Relaxed structures from a DFT study of SiH3 adsorbed on Si-terminated NbSi2(10-12) precovered with 7.8 CH3O per nm²

They can include metastable forms and reference structures, such as a clean host or a free molecule. Learned potentials proposed many of the starting structures, and made any amorphous part.

A slab (C12H39Nb27O12Si61), relaxed in rev-vdW-DF2 with the first 45 atoms held:
151
Lattice="14.3393 0 0 -4.658 10.7008 0 0 0 25" pbc="T T F"
Si 10.837 1.617 6
Si 6.56 2.243 6.037
Si -0.275 5.184 6
Si 9.787 5.81 6.037
Si 2.952 8.751 6
Si -1.325 9.377 6.037
Si 13.782 0.504 6.487
Si 2.67 4.071 6.487
Si 5.897 7.638 6.487
Nb 8.364 0.541 6.881
Si 4.105 1.081 6.863
Nb 11.592 4.108 6.881
Si 7.332 4.648 6.863
Nb 0.479 7.674 6.881
Si 10.559 8.215 6.863
Nb 0.284 2.986 7.313
Nb 3.511 6.553 7.313
Nb 6.738 10.12 7.313
Nb 1.702 0.082 7.744
Nb 4.929 3.648 7.744
Nb 8.156 7.215 7.744
Si 9.119 3.031 7.763
Si -1.993 6.598 7.763
Si 1.234 10.165 7.763
Si 12.238 1.901 8.138
Si 1.126 5.468 8.138
Si 4.353 9.035 8.138
Si 6.803 2.023 8.588
Si 2.526 2.649 8.626
Si 10.03 5.59 8.588
Si 5.753 6.216 8.626
Si -1.082 9.157 8.588
Si 8.981 9.783 8.626
Si 9.748 0.911 9.076
Si -1.364 4.478 9.076
Si 1.863 8.045 9.076
Nb 4.331 0.947 9.47
Si 0.071 1.487 9.451
Nb 7.558 4.514 9.47
Si 3.298 5.054 9.451
Nb 10.785 8.081 9.47
Si 6.525 8.621 9.451
Nb 10.589 3.393 9.901
Nb -0.523 6.96 9.901
Nb 2.704 10.526 9.901
Nb 12.018 0.502 10.309
Si 5.084 3.447 10.328
Nb 0.901 4.067 10.299
Si 8.314 6.993 10.328
Nb 4.137 7.628 10.302
Si -2.793 10.556 10.315
Si 8.224 2.284 10.706
Si 11.45 5.847 10.694
Si 0.341 9.413 10.687
Si 2.685 2.411 11.204
Si 12.802 3.043 11.248
Si 9.174 9.573 11.22
Si 4.936 10.183 11.237
Si 5.99 6.045 11.273
Si 1.714 6.615 11.257
Si 5.759 1.305 11.698
Si -2.154 8.471 11.715
Si 8.937 4.929 11.751
Nb 0.286 1.387 11.98
Nb 6.766 8.527 11.99
Si 10.401 1.885 12.103
Nb 3.544 4.959 12.129
Si -0.707 5.447 12.08
Si 2.528 9.006 12.083
Nb 3.369 0.187 12.39
Nb 6.542 3.783 12.446
Nb 9.841 7.368 12.37
Si 12.071 0.343 12.944
Nb 7.978 0.818 12.867
Si 0.929 3.826 12.884
Nb 11.188 4.384 12.877
Si 4.213 7.527 12.917
Nb 0.078 7.955 12.86
Si 4.196 2.642 13.054
Si -3.66 9.932 13.118
Si 7.554 6.442 13.344
Si 0.999 10.264 13.448
Si 8.811 3.158 13.479
Si -2.248 6.706 13.457
Si 13.411 1.936 14.122
Si 5.576 9.109 14.118
Si 2.081 5.388 14.198
O 3.638 1.555 14.286
H 6.434 4.148 14.308
Si 4.91 4.848 14.338
O 10.104 8.771 14.269
O 1.338 6.939 14.465
O 4.608 10.52 14.497
O 12.513 3.376 14.562
O 9.774 3.984 14.642
O 6.558 0.343 14.695
O -1.334 7.508 14.69
O 7.996 6.287 14.961
H 10.45 1.407 15.132
H -0.616 5.012 15.054
H 5.281 6.108 15.073
H 1.904 2.329 15.18
H 8.333 9.281 15.25
C 2.789 1.733 15.43
C 9.696 0.714 15.539
H 4.579 3.947 15.509
C 9.365 8.981 15.48
O -0.429 1.425 15.646
C -1.244 4.263 15.552
H -2.049 9.226 15.628
H 1.091 8.588 15.669
O 5.962 8.666 15.695
H 2.464 0.735 15.759
H 5.968 2.028 15.772
O 2.019 4.789 15.766
C 1.459 7.558 15.756
C 6.118 0.946 15.913
H 8.82 1.274 15.888
C -1.805 8.178 15.86
H 9.338 8.028 16.024
C 9.85 3.924 16.056
H -2.058 4.768 16.087
H 2.514 7.586 16.06
H 9.863 9.759 16.074
H 5.171 0.488 16.24
H 3.364 2.228 16.226
C 7.478 5.983 16.23
H -2.704 7.671 16.245
H -0.617 3.697 16.254
H 7.075 4.953 16.275
H 10.142 0.162 16.377
H 10.637 3.223 16.372
H 10.084 4.931 16.433
H 8.885 3.598 16.473
H 6.688 6.686 16.517
H 0.867 7.01 16.503
H -1.018 8.148 16.627
H 4.098 9.122 16.559
H 12.473 0.295 16.652
H 6.883 0.771 16.687
C 5.007 8.522 16.736
C 13.065 1.218 16.768
H 4.708 7.463 16.827
H 12.366 2.058 16.928
H 3.579 5.622 16.907
C 2.678 4.995 16.999
H 8.296 6.063 16.965
H 2.986 4.021 17.413
H 13.699 1.123 17.664
H 1.988 5.472 17.718
H 5.464 8.838 17.689

A slab (C12H39Nb27O12Si61), relaxed in rev-vdW-DF2 with the first 45 atoms held:
151
Lattice="14.3393 0 0 -4.658 10.7008 0 0 0 25" pbc="T T F"
Si 10.837 1.617 6
Si 6.56 2.243 6.037
Si -0.275 5.184 6
Si 9.787 5.81 6.037
Si 2.952 8.751 6
Si -1.325 9.377 6.037
Si 13.782 0.504 6.487
Si 2.67 4.071 6.487
Si 5.897 7.638 6.487
Nb 8.364 0.541 6.881
Si 4.105 1.081 6.863
Nb 11.592 4.108 6.881
Si 7.332 4.648 6.863
Nb 0.479 7.674 6.881
Si 10.559 8.215 6.863
Nb 0.284 2.986 7.313
Nb 3.511 6.553 7.313
Nb 6.738 10.12 7.313
Nb 1.702 0.082 7.744
Nb 4.929 3.648 7.744
Nb 8.156 7.215 7.744
Si 9.119 3.031 7.763
Si -1.993 6.598 7.763
Si 1.234 10.165 7.763
Si 12.238 1.901 8.138
Si 1.126 5.468 8.138
Si 4.353 9.035 8.138
Si 6.803 2.023 8.588
Si 2.526 2.649 8.626
Si 10.03 5.59 8.588
Si 5.753 6.216 8.626
Si -1.082 9.157 8.588
Si 8.981 9.783 8.626
Si 9.748 0.911 9.076
Si -1.364 4.478 9.076
Si 1.863 8.045 9.076
Nb 4.331 0.947 9.47
Si 0.071 1.487 9.451
Nb 7.558 4.514 9.47
Si 3.298 5.054 9.451
Nb 10.785 8.081 9.47
Si 6.525 8.621 9.451
Nb 10.589 3.393 9.901
Nb -0.523 6.96 9.901
Nb 2.704 10.526 9.901
Nb 12.024 0.49 10.311
Si 5.09 3.439 10.323
Nb 0.898 4.076 10.32
Si 8.315 6.992 10.314
Nb 4.12 7.628 10.299
Si -2.798 10.561 10.326
Si 8.225 2.276 10.701
Si 11.45 5.85 10.71
Si 0.324 9.41 10.699
Si 2.7 2.435 11.219
Si 5.992 6.032 11.168
Si 4.935 10.183 11.225
Si 12.801 3.041 11.252
Si 1.709 6.619 11.271
Si 9.176 9.58 11.319
Si 5.75 1.307 11.698
Si 8.954 4.896 11.705
Si -2.189 8.469 11.755
Nb 6.757 8.51 11.949
Nb 0.306 1.405 11.968
Si 10.404 1.867 12.096
Nb 3.59 4.993 12.137
Si -0.718 5.463 12.102
Si 2.507 8.992 12.089
Nb 3.358 0.213 12.392
Nb 6.565 3.778 12.431
Nb 9.796 7.316 12.384
Si 12.063 0.31 12.944
Nb 7.975 0.804 12.853
Si 0.919 3.837 12.94
Nb 11.187 4.368 12.872
Si 4.262 7.573 12.921
Nb 0.061 7.952 12.883
Si 4.231 2.693 13.061
Si 7.453 6.393 13.233
Si -3.64 9.966 13.239
Si 8.826 3.133 13.457
Si -2.295 6.709 13.499
Si 0.981 10.272 13.451
Si 13.418 1.898 14.105
Si 5.623 9.158 14.102
Si 5.179 5.164 14.184
Si 2.104 5.428 14.184
O 3.735 1.637 14.327
H 6.34 3.904 14.317
O 8.704 6.526 14.441
O 12.406 3.275 14.488
H 6.155 6.411 14.484
O 1.282 6.938 14.549
O 4.598 10.515 14.499
O 6.553 0.37 14.673
O 9.738 3.855 14.711
O -1.426 7.625 14.691
O -4.05 9.458 14.798
H 2.677 8.382 15.129
H 10.426 1.374 15.243
H 1.967 2.153 15.308
H -0.733 4.69 15.409
C 3.032 1.981 15.528
C 9.631 0.69 15.581
C -1.619 4.078 15.635
H 4.903 4.92 15.642
C 1.845 7.805 15.562
H 8.347 8.259 15.56
O -0.466 1.477 15.664
C 8.63 7.21 15.695
O 6.054 8.697 15.652
H -2.203 9.759 15.716
H 11.864 4.732 15.832
O 2.481 4.974 15.757
C 6.159 0.866 15.95
H 8.745 1.271 15.863
H 6.061 1.964 15.915
H 1.059 8.493 15.897
C -3.281 9.78 15.945
H 3.477 2.884 15.964
C 9.343 4.089 16.057
H 8.246 4.18 16.128
C -1.289 7.325 16.076
H 5.195 0.425 16.244
H 3.124 1.139 16.227
H -0.517 6.562 16.241
H 9.628 7.164 16.158
H 7.969 10.585 16.201
H 1.112 0.078 16.315
H 7.894 6.711 16.347
H 9.989 0.11 16.443
H 9.798 5.022 16.414
H 2.214 7.21 16.41
H -1.415 3.452 16.515
H -2.25 6.968 16.48
H 4.816 7.235 16.475
C 13.008 0.841 16.598
H 1.048 3.746 16.647
H -1.003 8.243 16.611
H 6.92 0.583 16.695
H 9.683 3.258 16.699
C 5.182 8.255 16.681
H -3.495 9.034 16.729
H 4.307 8.92 16.802
H 12.144 1.481 16.857
C 1.647 4.649 16.85
H 0.959 5.473 17.114
H 13.58 0.645 17.519
H 5.748 8.245 17.627
H 2.292 4.456 17.724

A slab (C12H39Nb27O12Si61), relaxed in rev-vdW-DF2 with the first 45 atoms held:
151
Lattice="14.3393 0 0 -4.658 10.7008 0 0 0 25" pbc="T T F"
Si 10.837 1.617 6
Si 6.56 2.243 6.037
Si -0.275 5.184 6
Si 9.787 5.81 6.037
Si 2.952 8.751 6
Si -1.325 9.377 6.037
Si 13.782 0.504 6.487
Si 2.67 4.071 6.487
Si 5.897 7.638 6.487
Nb 8.364 0.541 6.881
Si 4.105 1.081 6.863
Nb 11.592 4.108 6.881
Si 7.332 4.648 6.863
Nb 0.479 7.674 6.881
Si 10.559 8.215 6.863
Nb 0.284 2.986 7.313
Nb 3.511 6.553 7.313
Nb 6.738 10.12 7.313
Nb 1.702 0.082 7.744
Nb 4.929 3.648 7.744
Nb 8.156 7.215 7.744
Si 9.119 3.031 7.763
Si -1.993 6.598 7.763
Si 1.234 10.165 7.763
Si 12.238 1.901 8.138
Si 1.126 5.468 8.138
Si 4.353 9.035 8.138
Si 6.803 2.023 8.588
Si 2.526 2.649 8.626
Si 10.03 5.59 8.588
Si 5.753 6.216 8.626
Si -1.082 9.157 8.588
Si 8.981 9.783 8.626
Si 9.748 0.911 9.076
Si -1.364 4.478 9.076
Si 1.863 8.045 9.076
Nb 4.331 0.947 9.47
Si 0.071 1.487 9.451
Nb 7.558 4.514 9.47
Si 3.298 5.054 9.451
Nb 10.785 8.081 9.47
Si 6.525 8.621 9.451
Nb 10.589 3.393 9.901
Nb -0.523 6.96 9.901
Nb 2.704 10.526 9.901
Nb 12.006 0.488 10.296
Si 5.069 3.419 10.323
Nb 0.9 4.063 10.307
Si 8.315 6.995 10.333
Nb 4.13 7.619 10.302
Si -2.797 10.569 10.328
Si 8.22 2.282 10.703
Si 11.452 5.851 10.703
Si 0.323 9.425 10.713
Si 2.719 2.428 11.231
Si 12.811 3.03 11.248
Si 6.003 6.024 11.241
Si 9.192 9.569 11.217
Si 4.929 10.17 11.239
Si 1.708 6.609 11.267
Si 5.734 1.312 11.682
Si -2.196 8.495 11.749
Si 8.935 4.925 11.76
Nb 0.285 1.349 11.984
Nb 6.759 8.508 11.974
Si 10.395 1.871 12.097
Nb 3.557 4.948 12.091
Si -0.692 5.444 12.089
Si 2.488 9.021 12.101
Nb 6.534 3.761 12.424
Nb 9.817 7.365 12.405
Nb 3.37 0.208 12.458
Si 12.049 0.314 12.929
Nb 7.968 0.811 12.86
Si 0.954 3.794 12.892
Nb 11.195 4.364 12.877
Si 4.223 7.575 12.909
Nb 0.084 7.96 12.869
Si 4.173 2.592 13.167
Si -3.669 9.997 13.342
Si 7.478 6.405 13.369
Si 8.809 3.139 13.484
Si -2.256 6.688 13.462
Si 0.976 10.321 13.518
Si 13.42 1.857 14.127
Si 2.058 5.45 14.138
Si 5.613 9.128 14.113
Si 5.037 5.082 14.18
O 9.798 8.79 14.209
H 6.331 4.005 14.3
O -2.3 10.212 14.426
O 12.515 3.301 14.549
H 5.801 6.401 14.452
O 1.332 6.987 14.495
O 4.61 10.503 14.497
O 9.807 3.922 14.647
O -1.366 7.555 14.649
O 6.608 0.427 14.724
O 8.137 6.199 14.921
H 10.386 1.408 15.192
H -0.463 4.772 15.159
H 2.678 8.379 15.251
H 1.971 1.284 15.446
C 2.437 0.305 15.608
C 9.662 0.672 15.573
H 5.208 1.749 15.556
C -1.288 4.171 15.57
H 4.708 4.753 15.611
C 1.798 7.811 15.588
C 9.439 8.703 15.594
O -0.48 1.322 15.663
H 3.128 3.184 15.688
O 6.013 8.663 15.68
H 8.344 8.674 15.681
C 6.144 1.228 15.815
O 2.163 5.039 15.768
H 0.997 8.513 15.85
H 3.501 0.435 15.855
H -2.092 4.837 15.902
H 8.766 1.176 15.95
H 6.902 1.992 16.043
H 9.855 7.775 16.013
C 9.871 3.892 16.062
C -1.405 7.529 16.068
H 9.838 9.574 16.127
H 1.428 3.158 16.245
C 7.542 5.945 16.175
C 2.368 3.736 16.272
H 7.201 4.896 16.254
H 10.131 0.103 16.386
H 10.674 3.219 16.397
H -0.913 3.587 16.423
H 10.073 4.911 16.426
H 6.686 6.602 16.357
H -2.393 7.181 16.411
H 2.049 7.177 16.45
H -1.239 8.55 16.445
H -2.73 10.498 16.445
H 12.402 0.115 16.541
H 8.914 3.547 16.479
H -0.626 6.859 16.467
H 4.637 7.358 16.553
H 5.986 0.583 16.697
C 12.974 1.037 16.737
C 5.063 8.365 16.701
H 4.231 9.09 16.721
H 12.257 1.857 16.918
H 8.292 6.128 16.963
H 2.716 3.816 17.315
H 13.576 0.898 17.649
H 5.582 8.396 17.673

A slab (C12H39Nb27O12Si61), relaxed in rev-vdW-DF2 with the first 45 atoms held:
151
Lattice="14.3393 0 0 -4.658 10.7008 0 0 0 25" pbc="T T F"
Si 10.837 1.617 6
Si 6.56 2.243 6.037
Si -0.275 5.184 6
Si 9.787 5.81 6.037
Si 2.952 8.751 6
Si -1.325 9.377 6.037
Si 13.782 0.504 6.487
Si 2.67 4.071 6.487
Si 5.897 7.638 6.487
Nb 8.364 0.541 6.881
Si 4.105 1.081 6.863
Nb 11.592 4.108 6.881
Si 7.332 4.648 6.863
Nb 0.479 7.674 6.881
Si 10.559 8.215 6.863
Nb 0.284 2.986 7.313
Nb 3.511 6.553 7.313
Nb 6.738 10.12 7.313
Nb 1.702 0.082 7.744
Nb 4.929 3.648 7.744
Nb 8.156 7.215 7.744
Si 9.119 3.031 7.763
Si -1.993 6.598 7.763
Si 1.234 10.165 7.763
Si 12.238 1.901 8.138
Si 1.126 5.468 8.138
Si 4.353 9.035 8.138
Si 6.803 2.023 8.588
Si 2.526 2.649 8.626
Si 10.03 5.59 8.588
Si 5.753 6.216 8.626
Si -1.082 9.157 8.588
Si 8.981 9.783 8.626
Si 9.748 0.911 9.076
Si -1.364 4.478 9.076
Si 1.863 8.045 9.076
Nb 4.331 0.947 9.47
Si 0.071 1.487 9.451
Nb 7.558 4.514 9.47
Si 3.298 5.054 9.451
Nb 10.785 8.081 9.47
Si 6.525 8.621 9.451
Nb 10.589 3.393 9.901
Nb -0.523 6.96 9.901
Nb 2.704 10.526 9.901
Nb 12.008 0.494 10.295
Si 5.084 3.438 10.309
Nb 0.897 4.059 10.3
Si 8.31 7.004 10.325
Nb 4.13 7.626 10.322
Si -2.796 10.573 10.316
Si 8.216 2.285 10.702
Si 11.449 5.851 10.693
Si 0.34 9.418 10.705
Si 2.71 2.44 11.219
Si 12.815 3.044 11.244
Si 9.194 9.585 11.239
Si 4.924 10.18 11.249
Si 5.951 6.029 11.309
Si 1.706 6.606 11.252
Si 5.721 1.338 11.709
Si 8.935 4.936 11.742
Si -2.196 8.509 11.754
Nb 0.29 1.365 11.981
Nb 3.542 4.939 11.977
Nb 6.766 8.532 11.98
Si 10.404 1.873 12.092
Si -0.691 5.421 12.091
Si 2.533 9.005 12.108
Nb 3.369 0.21 12.401
Nb 6.553 3.768 12.411
Nb 9.817 7.367 12.388
Si 12.068 0.331 12.927
Nb 7.966 0.815 12.873
Si 0.972 3.845 12.933
Nb 11.186 4.377 12.863
Nb 0.083 7.958 12.867
Si 4.191 7.448 12.983
Si 4.206 2.665 13.217
Si 7.513 6.417 13.303
Si -2.244 6.693 13.427
Si -3.606 10.049 13.354
Si 8.833 3.153 13.452
Si 0.972 10.288 13.469
Si 13.422 1.919 14.12
Si 2.283 5.477 14.103
Si 5.519 9.11 14.105
H 6.444 4.426 14.23
O 9.981 8.762 14.235
O 12.489 3.35 14.536
O 1.321 6.892 14.454
O -2.255 10.377 14.457
O 4.568 10.539 14.506
O 9.773 3.973 14.633
O 6.485 0.465 14.694
O -1.39 7.471 14.693
O 7.866 6.245 14.944
Si 5.495 3.36 14.984
H 10.503 1.375 15.109
H -0.549 4.878 15.129
H 2.013 1.565 15.248
H 8.232 9.209 15.28
C 2.448 0.599 15.543
C 9.712 0.735 15.529
C 9.263 8.882 15.473
C -1.347 4.247 15.552
O -0.492 1.409 15.667
O 2.644 5.102 15.688
O 5.951 8.688 15.676
H 3.505 0.753 15.816
H 4.777 4.366 15.811
C 1.284 7.391 15.802
H 0.694 8.312 15.793
H 8.87 1.354 15.86
H 6.428 2.683 15.949
H 12.163 4.885 15.882
H 6.019 6.204 15.915
H 9.228 7.889 15.94
C 6.599 0.023 16.048
H 1.418 3.436 15.998
C 9.718 4.049 16.048
C -1.842 7.759 16.016
C 7.089 6.075 16.109
H -2.931 7.631 16.081
H 9.779 9.603 16.123
H 2.617 9.863 16.12
H 2.303 7.605 16.152
H -1.589 8.798 16.268
H 1.887 0.203 16.407
H 10.12 0.168 16.376
H -0.948 3.683 16.406
H 8.754 3.658 16.407
H 9.815 5.104 16.351
H 4.395 7.513 16.43
H 0.945 10.446 16.43
H 10.532 3.455 16.493
C 2.146 4.078 16.521
H 7.239 5.067 16.53
H 0.819 6.659 16.479
H 12.475 0.21 16.678
H 6.983 0.852 16.658
H -1.356 7.077 16.733
C 5.029 8.373 16.709
C 12.967 1.193 16.76
H 12.179 1.963 16.825
H 2.983 3.448 16.871
H 7.405 6.818 16.862
H 4.373 9.225 16.956
H 1.653 4.526 17.404
H 5.599 8.107 17.613
H 13.559 1.219 17.69

A slab (C12H39Nb27O12Si61), relaxed in rev-vdW-DF2 with the first 45 atoms held:
151
Lattice="14.3393 0 0 -4.658 10.7008 0 0 0 25" pbc="T T F"
Si 10.837 1.617 6
Si 6.56 2.243 6.037
Si -0.275 5.184 6
Si 9.787 5.81 6.037
Si 2.952 8.751 6
Si -1.325 9.377 6.037
Si 13.782 0.504 6.487
Si 2.67 4.071 6.487
Si 5.897 7.638 6.487
Nb 8.364 0.541 6.881
Si 4.105 1.081 6.863
Nb 11.592 4.108 6.881
Si 7.332 4.648 6.863
Nb 0.479 7.674 6.881
Si 10.559 8.215 6.863
Nb 0.284 2.986 7.313
Nb 3.511 6.553 7.313
Nb 6.738 10.12 7.313
Nb 1.702 0.082 7.744
Nb 4.929 3.648 7.744
Nb 8.156 7.215 7.744
Si 9.119 3.031 7.763
Si -1.993 6.598 7.763
Si 1.234 10.165 7.763
Si 12.238 1.901 8.138
Si 1.126 5.468 8.138
Si 4.353 9.035 8.138
Si 6.803 2.023 8.588
Si 2.526 2.649 8.626
Si 10.03 5.59 8.588
Si 5.753 6.216 8.626
Si -1.082 9.157 8.588
Si 8.981 9.783 8.626
Si 9.748 0.911 9.076
Si -1.364 4.478 9.076
Si 1.863 8.045 9.076
Nb 4.331 0.947 9.47
Si 0.071 1.487 9.451
Nb 7.558 4.514 9.47
Si 3.298 5.054 9.451
Nb 10.785 8.081 9.47
Si 6.525 8.621 9.451
Nb 10.589 3.393 9.901
Nb -0.523 6.96 9.901
Nb 2.704 10.526 9.901
Nb 12.017 0.512 10.308
Si 5.103 3.43 10.324
Nb 0.907 4.061 10.304
Si 8.336 6.992 10.347
Nb 4.132 7.626 10.292
Si -2.789 10.573 10.324
Si 8.223 2.291 10.712
Si 11.445 5.845 10.731
Si 0.337 9.423 10.689
Si 2.732 2.441 11.232
Si 5.953 5.999 11.229
Si 1.704 6.616 11.239
Si 9.186 9.587 11.225
Si 4.938 10.181 11.236
Si 12.805 3.064 11.259
Si 5.732 1.344 11.716
Si -2.176 8.5 11.721
Si 8.937 4.903 11.762
Nb 0.293 1.425 11.979
Nb 3.524 4.955 11.979
Nb 6.764 8.528 11.973
Si 10.391 1.88 12.131
Si -0.663 5.459 12.115
Si 2.529 8.99 12.082
Nb 3.37 0.218 12.418
Nb 6.612 3.767 12.41
Nb 9.783 7.368 12.541
Nb 7.965 0.804 12.848
Si 12.055 0.337 12.932
Si 0.972 3.904 12.946
Nb 11.193 4.424 12.915
Si 4.167 7.417 12.919
Nb 0.084 7.965 12.855
Si 4.241 2.807 13.137
Si 7.42 6.381 13.167
Si -3.657 10.023 13.151
Si -2.208 6.758 13.438
Si 1.004 10.275 13.446
Si 8.883 3.091 13.694
Si 13.41 1.946 14.122
Si 2.322 5.511 14.113
Si 5.548 8.915 14.122
O 6.772 5.186 14.223
O 3.658 1.621 14.278
O 10.001 8.941 14.311
O 1.396 6.931 14.52
O 4.629 10.333 14.527
O 12.476 3.358 14.576
O 6.586 0.358 14.679
H 10.467 4.629 14.702
O -1.268 7.539 14.669
Si 9.911 6.105 14.803
H -0.776 5.06 15.126
H 10.353 1.274 15.232
H 1.888 2.267 15.179
H 2.5 8.583 15.168
H 8.275 9.756 15.155
C 2.853 1.813 15.446
O 8.573 3.093 15.372
H 5.103 5.244 15.452
C 6.197 5.173 15.534
C 9.169 9.188 15.45
C 9.777 0.422 15.624
C -1.327 4.233 15.599
C 1.849 7.798 15.581
O 5.999 8.351 15.645
O -0.444 1.449 15.659
H 5.918 2.069 15.666
O 2.795 5.006 15.65
H 8.745 5.728 15.668
C -1.585 8.32 15.828
H -2.623 8.666 15.796
H -0.915 9.192 15.843
H 2.664 0.824 15.892
C 6.141 1.011 15.87
H 10.803 6.643 15.893
H 8.844 8.222 15.863
H 6.484 4.223 16.008
H 6.597 6.012 16.116
H 0.97 8.252 16.056
H 8.916 0.781 16.195
H 3.393 2.458 16.157
H 12.177 4.638 16.187
H 9.745 9.751 16.2
H 5.24 0.508 16.256
H -0.643 3.679 16.251
H 2.413 7.229 16.33
H 5.779 10.529 16.27
H 10.388 3.364 16.386
H 6.941 0.951 16.623
C 9.299 3.322 16.559
H 12.166 1.99 16.733
H 1.057 5.501 16.732
H 4.65 7.164 16.697
H -1.429 7.707 16.731
C 5.122 8.159 16.75
C 13.073 1.37 16.815
C 1.946 4.85 16.779
H 4.323 8.918 16.79
H 1.601 3.805 16.857
H 12.755 0.328 16.99
H 8.987 4.269 17.027
H 9.097 2.503 17.272
H -0.686 1.708 17.69
H 2.519 5.098 17.688
H 5.715 8.223 17.677

A slab (C12H36Nb27O12Si60), relaxed in rev-vdW-DF2 with the first 45 atoms held:
147
Lattice="14.3393 0 0 -4.658 10.7008 0 0 0 25" pbc="T T F"
Si 10.837 1.617 6
Si 6.56 2.243 6.037
Si -0.275 5.184 6
Si 9.787 5.81 6.037
Si 2.952 8.751 6
Si -1.325 9.377 6.037
Si 13.782 0.504 6.487
Si 2.67 4.071 6.487
Si 5.897 7.638 6.487
Nb 8.364 0.541 6.881
Si 4.105 1.081 6.863
Nb 11.592 4.108 6.881
Si 7.332 4.648 6.863
Nb 0.479 7.674 6.881
Si 10.559 8.215 6.863
Nb 0.284 2.986 7.313
Nb 3.511 6.553 7.313
Nb 6.738 10.12 7.313
Nb 1.702 0.082 7.744
Nb 4.929 3.648 7.744
Nb 8.156 7.215 7.744
Si 9.119 3.031 7.763
Si -1.993 6.598 7.763
Si 1.234 10.165 7.763
Si 12.238 1.901 8.138
Si 1.126 5.468 8.138
Si 4.353 9.035 8.138
Si 6.803 2.023 8.588
Si 2.526 2.649 8.626
Si 10.03 5.59 8.588
Si 5.753 6.216 8.626
Si -1.082 9.157 8.588
Si 8.981 9.783 8.626
Si 9.748 0.911 9.076
Si -1.364 4.478 9.076
Si 1.863 8.045 9.076
Nb 4.331 0.947 9.47
Si 0.071 1.487 9.451
Nb 7.558 4.514 9.47
Si 3.298 5.054 9.451
Nb 10.785 8.081 9.47
Si 6.525 8.621 9.451
Nb 10.589 3.393 9.901
Nb -0.523 6.96 9.901
Nb 2.704 10.526 9.901
Nb 12.018 0.507 10.311
Si 5.082 3.424 10.298
Nb 0.904 4.065 10.303
Si 8.319 7.012 10.319
Nb 4.135 7.633 10.319
Si -2.788 10.568 10.318
Si 8.224 2.285 10.699
Si 11.452 5.848 10.693
Si 0.344 9.418 10.69
Si 2.712 2.436 11.235
Si 1.716 6.618 11.245
Si 9.183 9.589 11.221
Si 12.807 3.056 11.255
Si 5.948 6.054 11.339
Si 4.929 10.199 11.25
Si 5.726 1.336 11.721
Si 8.947 4.93 11.725
Si -2.152 8.485 11.712
Nb 0.295 1.402 11.986
Nb 3.552 4.96 12.032
Nb 6.775 8.56 11.971
Si 10.384 1.905 12.11
Si -0.7 5.442 12.089
Si 2.549 9.006 12.099
Nb 6.553 3.773 12.343
Nb 3.37 0.206 12.401
Nb 9.831 7.373 12.371
Si 12.066 0.379 12.944
Nb 7.968 0.837 12.876
Si 0.966 3.893 12.928
Nb 11.179 4.394 12.881
Nb 0.077 7.96 12.86
Si 4.22 7.488 12.978
Si 4.209 2.765 13.129
Si -3.66 9.935 13.123
Si 7.522 6.417 13.24
Si -2.251 6.708 13.438
Si 0.996 10.27 13.435
Si 8.782 3.194 13.483
Si 13.427 1.964 14.129
Si 2.258 5.532 14.139
Si 5.586 9.136 14.116
O 3.611 1.575 14.276
O 10.117 8.755 14.273
O 1.299 6.941 14.497
O 4.611 10.541 14.51
O 12.509 3.391 14.562
O 9.769 3.99 14.648
O 6.55 0.337 14.694
O -1.374 7.519 14.672
O 7.53 6.103 14.898
H -0.587 4.989 15.115
H 8.351 9.466 15.133
H 10.418 1.452 15.173
H 2.056 2.563 15.287
H 5.492 5.882 15.255
H 2.077 0.79 15.411
C 2.71 1.685 15.389
C 9.272 8.94 15.419
H 6.469 4.406 15.482
H 2.529 8.331 15.451
C 9.694 0.722 15.569
C -1.293 4.281 15.573
C 6.467 5.509 15.608
C 1.606 7.762 15.645
O -0.443 1.438 15.658
O 6.011 8.668 15.673
H 5.924 1.988 15.799
O 2.479 5.131 15.752
H 8.997 7.946 15.799
H 0.777 8.466 15.781
C 6.096 0.905 15.919
H 4.231 3.996 15.853
C -1.809 7.994 15.943
H -1.881 9.095 15.926
H 8.81 1.249 15.951
C 9.607 4.229 16.04
H 12.209 4.833 16.02
H 5.159 0.421 16.236
H 9.699 5.309 16.235
H -2.796 7.573 16.188
H 9.816 9.522 16.179
H 3.295 1.754 16.32
H -0.763 3.709 16.348
H 10.171 0.153 16.378
H 8.612 3.893 16.368
H 4.493 7.464 16.445
C 3.522 4.547 16.495
H 1.721 7.131 16.537
H 10.377 3.674 16.601
H 12.552 0.251 16.72
H 6.862 0.738 16.693
H 6.58 5.745 16.68
H -1.084 7.682 16.712
C 5.084 8.358 16.702
C 13.023 1.247 16.764
H 12.219 2.003 16.799
H 4.375 9.184 16.896
H 4.076 5.324 17.05
H 3.088 3.847 17.226
H 5.651 8.156 17.625
H 13.614 1.321 17.691
